Calculated properties

SrAl2SnO6 [I-42m], at 6 GPa by PBEsol -> harmonic mean of the directional hole effective masses 1.153 m_e
InGaAlP3 [P3m1], +2.4% shear strain between [1-100] and [0001] by PBE -> calculated band gap 0.97 eV